Calculations on Si2CGe (P3m1) (+2.4% uniaxial strain along [11-20], other dimensions held) with DFT-LDA yield a calculated energy gap of 0.00 eV. With HSEsol, we obtain for MnCl2 (C2/m) a calculated energy gap of 4.88 eV. With HSE06@PBE, we obtain for W4S3Se4Te (P3m1) (at 2 GPa) a calculated energy gap of 0.97 eV. With rVV10, we obtain for AgIn2 (R3m) (+1.5% uniaxial strain along [11-20]) a calculated energy gap of 0.00 eV. Experiment gives unstrained AgIn2 (C16, I4/mcm) a band gap of 0 eV (a metal, no gap). With PBE+D3, we obtain for AlCl3 (C2/m) (-2.25% biaxial strain in the (001) plane) a calculated energy gap of 5.09 eV. With DFT (PBE), we obtain for In2PI (R-3m) (at 4.5 GPa) a calculated energy gap of 0.00 eV. Calculations on In3P2As (Imm2) (+1.5% uniaxial strain along [100]) with HSE06 hybrid DFT yield a calculated energy gap of 0.75 eV. With r2SCANh, we obtain for GeSi2O6 (C222) (at 6 GPa) a calculated energy gap of 6.13 eV. Calculations on Ti2IrNiSi2 (P2_1/m) (+1.5% uniaxial strain along [001], other dimensions held) with r2SCAN meta-GGA yield a calculated energy gap of 0.00 eV. Calculations on FePtNi2 (Pmma) (-1.5% biaxial strain in the (100) plane) with DFT (PBEsol) yield a calculated energy gap of 0.00 eV. With DFT (PBEsol), we obtain for In2AlSb3 (I-4m2) a calculated energy gap of 0.00 eV. With optB88-vdW, we obtain for LaFe3Pb2 (P6/mmm) (at 3 GPa) a calculated energy gap of 0.00 eV. Calculations on Ru4GeSi3 (R3) (-2% biaxial strain in the (0001) plane) with HSE06@PBE (remark: doubtful: the step to a band edge, which was taken from another method's bands, may not hold here) yield a calculated energy gap of 0.23 eV. Calculations on BiSb3Se3Te3 (R3m) (-2.25% biaxial strain in the (001) plane) with r2SCAN+D3(BJ) yield a calculated energy gap of 0.22 eV. Calculations on α-BeI2 with r2SCAN+D4 yield a calculated energy gap of 4.31 eV. With WC, we obtain for Ba2CeZrO6 (P4/mmm) a calculated energy gap of 2.29 eV. Calculations on SbB2N3 (C2/m) with HSE06 hybrid DFT yield a calculated energy gap of 1.20 eV. Calculations on In2PAs (P-4m2) with HSE06 hybrid DFT yield a calculated energy gap of 0.42 eV. Calculations on V2NbN3 (P-6) (+2.25% biaxial strain in the (0001) plane, other dimensions held) with DFT (PBEsol) yield a calculated energy gap of 0.00 eV. With HSE06@PBE, we obtain for HfZr3O8 (P1) (-1.5% biaxial strain in the (001) plane) a calculated energy gap of 5.73 eV. With GFN1-xTB (tight binding), we obtain for SnSi4C5 (Imm2) (+1% biaxial strain in the (001) plane) a calculated energy gap of 1.81 eV. With DFT-LDA, we obtain for Mg5S4Se (I-4m2) a calculated energy gap of 2.92 eV. Calculations on ZrSi (Cmmm) (started as Pmm2) with PW91 yield a calculated energy gap of 0.00 eV. Experiment gives ZrSi (phase not stated) a band gap of 0 eV (metallic, no gap). Calculations on AlBN2 (P3m1) (-2% biaxial strain in the (0001) plane) with HSE06@PBE yield a calculated energy gap of 5.24 eV.